Computed values

Formula & Symmetry & Case & Method & Remark & Result \\
\hline
the reaction CH3CHO* → CH3CO* + H* on Co/Si-terminated CoSi2(110) & - & - & harmonic transition-state theory on optB88-vdW//rev-vdW-DF2 & the same calculation in rev-vdW-DF2 missed its lab check on barriers & lg(k$_{fwd}$/s⁻¹) at 200 °C 5.4; lg(k$_{fwd}$/s⁻¹) at 300 °C 6.7; lg(k$_{fwd}$/s⁻¹) at 400 °C 7.7; base-10 logarithm of the per-site reverse rate constant in s⁻¹ at 300 °C and unit coverages 9.5; log10 of the fraction of gas-phase collisions with the surface that lead to reaction at 300 °C 0.0 \\
amorphous SiO$_{2}$ surface bearing 4.1 OH groups per nm² & - & reaction O-H* + SiH2(NEt2)2 → O-SiH2(NEt2)* + HNEt2 (SiH2(NEt2)2 = bis(diethylamino)silane) at a full inhibitor layer of (dimethylamino)trimethylsilane (bound by SiMe3(NMe2) + H* → SiC3H9* + C2H7N; 2.8 per nm²), less one molecule per cell,, 1.45 nm² cell, gas at 10 Pa & transition-state theory on ωB97M-V//r2SCAN+rVV10 & not checked against measurements; one patch of a glass that a learned potential made; the slab has a lower form; with estimated vibrations & log10 of net reaction events per site per second at 150 °C, disregarding competing reactions -2.0; log10 of net reaction events per site per second at 250 °C, disregarding competing reactions -2.3; log10 of net reaction events per site per second at 350 °C, disregarding competing reactions -2.5 \\
the reaction cyclo[C(CHCH)CHCHCHCHCH]* → cyclo[C(CHC)CHCHCHCHCH]* + H* on Ru(10-11) & - & - & r2SCAN+rVV10//rev-vdW-DF2 & not checked against measurements & surface reaction energy ΔE, each adsorbate in its own cell -0.52 eV \\
niobium nitride & Fm$\bar{3}$m & in shear on (111) along [11-2], other stresses relaxed & RPBE & the same calculation in r2SCAN missed its lab check; in r2SCAN the structure is unstable, or nearly so, even before it's strained; earlier instabilities weren't tested & ideal shear strength (first maximum of the true stress) 10.7 GPa \\
corundum (alumina) & - & interstitial nitrogen atom, charge -1, C1 symmetry & PBEsol at r2SCAN's lattice & - & bond length r(N–O) in the defect centre 1.494 angstrom \\
wurtzite AlN & P63mc & N on Al's site, charge +3, spin 1/2, about Cs symmetry, nucleus: N with 4 Al at 1.86 to 1.91 Å, 2.9 Å from the atom with the most spin, mean of 2 alike & r2SCAN on HSE06 geometries & - & ¹⁴N quadrupole coupling constant e²qQ/h -0.09 MHz; net spin within the atom's Voronoi cell 0.044 electrons \\
single Ru adatom on the Mo(110) surface whose outermost layer is one-quarter Ge & - & - & r2SCAN+rVV10 & not checked against measurements; the added element's arrangement is assumed & adatom migration barrier for hopping in the most favourable direction 0.708 eV; activation barrier for atomic exchange between the adatom and the surface layer 0.442 eV \\
melt-quenched amorphous InGaZnO$_{4}$ (quench rate 3 K/ps) & - & O atom (bonded to 1 In, 1 Ga and 2 Zn at 1.82 to 2.32 Å), defect-free, quenched sample 5 & HSE06 on r2SCAN geometries & such values missed their lab check; a learned potential made the glass & ¹⁷O NMR quadrupolar coupling parameter C_Q 4.13 MHz \\
gallium nitride & - & complex of aluminum on the gallium site and interstitial nitrogen, charge -1, C1 symmetry, local vibrational mode: the 2nd highest of 8 & DFT (r2SCAN) & - & ω$_{harm}$ 805 1/cm; harmonic frequency ω with nitrogen-15 substituted for the defect's nitrogen-14 atom 795 1/cm \\
ML SnTe (structure type: SnS) & - & at +4% strain along the zigzag axis with the other axis held, relaxed from a polar start & HSE06 on r2SCAN+rVV10 geometries & not checked against measurements; another form is lower than the polar one & computed E$_{gap}$ 1.24 eV \\
4H-silicon carbide & P6$_{3}$mc & gallium on the carbon site, 4H polytype, hexagonal (h) C site, charge -1, no free-carrier scattering, averaged over directions & r2SCAN + T-matrix and Boltzmann transport & this method missed its lab check on dopants that give free carriers; the defect's scattering is probably a little low & defect concentration for a 10% reduction in lattice thermal conductivity at 300 K 2.2e+18 cm^-3; defect concentration for a 50% reduction in lattice thermal conductivity at 300 K 5.4e+19 cm^-3 \\
β-silicon nitride & P6$_{3}$/m & yttrium on the silicon site, in its lowest form at each charge & DD-r2SCAN & not checked against measurements & trap level E$_{t}$ − E$_{v}$ (0/1-) 1.21 eV; dε(0/-1)/dP, referenced to the VBM 0 meV/GPa; pressure coefficient of the energy separation from the (0/-1) level up to the CBM 14 meV/GPa \\
TiAlN$_{2}$ & I4$_{1}$/amd & diffusion of the $\mathrm{Mn_{N}}$-$\mathrm{v_{N}}$ complex, an ordered alloy & DFT (r2SCAN) & this method missed its lab check; a lower path may be missing & E$_{a}$ for diffusion at constant c$_{v}$ 2.38 eV \\
ZnF$_{2}$* on Rh(111) & - & - & detailed balance with unit sticking on optB88-vdW//rev-vdW-DF2 & the same calculation in rev-vdW-DF2 missed its lab check on binding energies; some starts fell apart, so it may be short-lived & log10(k$_{des}$/s⁻¹) at 200 °C 0.6; log10(k$_{des}$/s⁻¹) at 300 °C 3.0; log10(k$_{des}$/s⁻¹) at 400 °C 4.7 \\
Σ61 (650)[001] symmetric tilt grain boundary in fcc Ir & - & - & DFT (r2SCAN) & not checked against measurements; the work of separation may be too high; may not be converged & interfacial work of separation 5.06 J/m^2 \\
the gas-phase dissociative ionization e⁻ + AlH3(SMe2) → AlH2(SMe2) + H⁺ + 2 e⁻ & - & - & CCSD(T)//ωB97X-D3(BJ) & not checked against measurements & thermochemical threshold at 0 K 17.26 eV \\
copper dialuminide & I4/mcm & - & PBEsol on rescaled r2SCAN geometries & - & bulk electronic density of states at E$_{F}$ 0.327 states/(eV atom) \\
gas-phase reaction BiH2(SiH3) → BiH2 + SiH3 & - & - & r2SCAN-D4//PBE0-D3(BJ) & not checked against measurements & bond dissociation enthalpy (BDE) at 298 K 203.5 kJ mol⁻¹ \\
hydrolysis of the Si–O bond of Si(OH)$_{3}$-OGe(OH)$_{3}$ (a cluster model of SiGe oxide) in aqueous solution & - & 3 further explicit waters, in pure water, associative path & r2SCAN-D4/SMD//B3LYP-D4 & this method missed its lab check & activation free energy at 25 °C (largest rise from the reactants or any earlier minimum) 65.8 kJ mol⁻¹; log10 of the per-bond transition state theory rate in s⁻¹ at 25 °C in pure H2O 1.3 \\
amorphous HfO2 with 6.7 OH per nm² & - & C atom (bonded to 3 H and C; one of 3 alike) of intact adsorbed GaEt3, coverage 0.84 per nm² & PBEsol ΔSCF on r2SCAN+rVV10 geometries & not checked against measurements; one small patch, and a learned potential made the glass & C 1s binding energy shift relative to C bonded to 3 H and C in gas-phase GaEt3 -1.54 eV \\
PtF$_{6}$ + CH$_{3}$ → PtF$_{5}$ + CH$_{3}$F (abstraction, gas phase) & - & - & r2SCAN-D4//ωB97X-D3(BJ) & the same calculation in ωB97M-V missed its lab check on activation energies; spin-contaminated; part of the path wasn't followed, so the barrier may be higher; strong spin-orbit coupling is left out & transition-state enthalpy at 298 K (relative to the separated reactants, doublet path) 1.2 kJ/mol \\
conversion of adsorbed MoO(NH)(OH) to adsorbed MoO(H$_{2}$O)N on Mo/N-terminated β-Mo$_{2}$N(001) & - & - & harmonic transition-state theory on rev-vdW-DF2 & this method missed its lab check on barriers & lg(k$_{fwd}$/s⁻¹) at 200 °C -2.8; lg(k$_{fwd}$/s⁻¹) at 300 °C 0.1; lg(k$_{fwd}$/s⁻¹) at 400 °C 2.1; log10 of the reverse rate constant in s⁻¹ at 300 °C 7.9 \\
amorphous phase of In-Ga-Zn-O with 2:1:3 cation stoichiometry & - & O atom (neighbours Zn at 1.85 Å (which has 3 O), Zn at 1.99 Å (4 O), In at 2.25 Å (6 O); 3.67 Å from the defect) at interstitial H (charge -1; as H on metal; nearest metals In at 1.8 Å, In at 2.5 Å, In at 2.9 Å, In at 3.2 Å and Zn at 3.3 Å) & DFT (r2SCAN) & not checked against measurements; a learned potential made the glass; usually not the lowest form at this charge; without the cell's charged background, about 0.2 eV higher per unit of positive charge; with the core hole its sign may differ & O 1s BE shift (initial state only) vs. mean O BE of the defect-free film -0.14 eV; initial-state O 1s core-level shift (CLS) from the same atom's binding energy in the pristine structure -0.73 eV \\
gaseous InH(NH2) & - & name: amidohydridoindium & ωB97M-V without VV10//ωB97X-D3(BJ) & - & electric dipole moment 0.68 D \\
[In(C$_{2}$H$_{4}$NO$_{2}$)(H$_{2}$O)$_{4}$]2+ = [In(C$_{2}$H$_{4}$NO$_{2}$)(OH)(H$_{2}$O)$_{3}$]+ + H+ (aqueous) & - & ligand, in any protonation state: glycinate & PBE0-D3(BJ)/SMD//B3LYP-D4 with 12 explicit outer waters & the same calculation in ωB97M-V/SMD missed its lab check; the method's mean absolute error on like measurements is 2.2 log units & negative base-10 logarithm of the acid dissociation constant at 25 °C 2.9 \\
orthorhombic (Pca2_1) Hf$_{0.5}$Zr$_{0.5}$O$_{2}$(001) ferroelectric capacitor with O-terminated RuO$_{2}$(100) electrodes at zero bias & - & 8 cation planes thick, ordered alloy, rutile RuO2 strained to fit the film, abrupt single-domain model, polarization counted from cubic fluorite, polarized from bottom to top, with one O moved from the film's outermost layer into the electrode at the bottom interface, one per 79 Å², neutral cell, planes counted from the interface that the polarization points away from & r2SCAN+rVV10 & not checked against measurements; the film became distorted at an interface & shift of the local bands in cation layer 1 caused by the defect, measured from the Fermi energy -0.11 eV; shift of the local bands in cation layer 2 caused by the defect, measured from the Fermi energy -0.21 eV; shift of the local bands in cation layer 3 caused by the defect, measured from the Fermi energy -0.43 eV; shift of the local bands in cation layer 4 caused by the defect, measured from the Fermi energy -0.38 eV; shift of the local bands in cation layer 5 caused by the defect, measured from the Fermi energy -0.32 eV; shift of the local bands in cation layer 6 caused by the defect, measured from the Fermi energy -0.23 eV \\
the aqueous cleavage of the Si-Si bond of Si(SiH3)3-SiH3 (a cluster model of silicon) by HF & - & 3 further explicit waters, etchant at 1 mol/L, associative path & ωB97M-V/SMD//B3LYP-D4 & this method missed its lab check & G$_{rel}$ of the reactant complex (RC) at 25 °C, with the infinitely separated reactants set to zero 31.9 kJ mol⁻¹; free energy of the Si–F bond-forming transition state TS1 relative to the isolated reactants at 25 °C 127.8 kJ mol⁻¹; G$_{rel}$ of the intermediate (adduct, 25 °C, separated reactants as reference) 105.8 kJ mol⁻¹; ΔG(25 °C) for separated reactants → TS2 (2 H transfers accompanying Si–Si cleavage) 142.1 kJ mol⁻¹; ΔG of the product complex vs. separated reactants (25 °C) -27.5 kJ mol⁻¹ \\
the gas-phase insertion SiCl4 + SiH2 → SiH2ClSiCl3 & - & - & CCSD(T)//ωB97X-D3(BJ) & the same calculation in ωB97M-V missed its lab check on activation energies & H(TS) − H(separated reactants) at 298 K on the singlet (S = 0) surface 3.6 kJ mol⁻¹ \\
polar o-ZrO$_{2}$ with 3.12% of the cations replaced by Ba and 1.56% of the O sites left vacant as compensation & - & stress-free, one quasi-random Zr31BaO63 cell, lowest unconstrained path found for polarization reversal in 32 formula units & r2SCAN+rVV10 & - & volume per cation site at the transition state 34.45 Å3; computed E$_{gap}$ (at the transition state) 4.30 eV \\
the reaction WCl5* + AlH2* → WCl4* + AlH2Cl* on W(110) & - & - & harmonic transition-state theory on RPBE//rev-vdW-DF2 & the barrier may be far too high, as the path may not begin at the reactant's lowest pose; only an estimate, as no saddle converged & log10 k$_{fwd}$ (s⁻¹ per site, unit coverages) at 200 °C 3.8; log10 k$_{fwd}$ (s⁻¹ per site, unit coverages) at 300 °C 5.4; log10 k$_{fwd}$ (s⁻¹ per site, unit coverages) at 400 °C 6.6; base-10 logarithm of the per-site reverse rate constant in s⁻¹ at 300 °C and unit coverages -3.9 \\
amorphous In-Ga-Zn oxide (In:Ga:Zn = 1:3:6) & - & O atom (bonded to 1 In, 1 Ga and 2 Zn; 3.37 Å from the defect) at an O vacancy (charge +2; the missing O was bonded to 1 Ga and 3 Zn; nearest metals Zn at 2.1 Å, Ga at 2.3 Å, Zn at 2.5 Å, Zn at 2.6 Å and Zn at 3.1 Å) & HSE06 on r2SCAN geometries & such values missed their lab check; a learned potential made the glass; includes a lasting rearrangement of the glass & ¹⁷O NMR quadrupolar coupling parameter C_Q -2.94 MHz \\
otherwise H-terminated Si(110) & - & reaction P(SiH3)3(g) → P(SiH3)2* + SiH3* (dissociative adsorption) at two bonded surface atoms (bare Si and bare Si), 1.25 nm² cell & r2SCAN+rVV10 & not checked against measurements & E$_{ads}$ of the unreacted molecule (negative = bound) -1.17 eV; reaction energy with the separated reactants as the zero of energy, to the product -2.18 eV \\